## Hf2P4ScY (P2/m), antimony at the phosphorus position (next to 3 Hf, 1 Sc and 2 Y), sublattice concentration 1/16
DFT-PBEsol results
density of states within about 0.4 eV of the Fermi level: 0.337 states/eV per atom

## Cr3Si-type AlNb3, gold at the niobium position, sublattice concentration 1/24
r²SCAN+rVV10 results
density of states within about 0.4 eV of the Fermi level: 0.971 states/eV per atom